First-principles data

Calculations on rhombohedral BiAgLi<sub>2</sub>Br<sub>6</sub> (space group R3) (under biaxial strain of +1% in the (0001) plane) with DFT-LDA yield a volume of 25.4 Å³/atom.